Simulation summary

HSE06 hybrid DFT predicts that the Ge_P defect in cubic aluminum phosphide has a nearest-neighbor Ge-Al distance (charge state +1) of 2.46 Å, a germanium displacement from the lattice site in the +1 charge state of 0.11 Å, a nearest-neighbor Ge-Al distance (charge state 0) of 2.41 Å and a germanium displacement from the lattice site in the 0 charge state of 0.10 Å.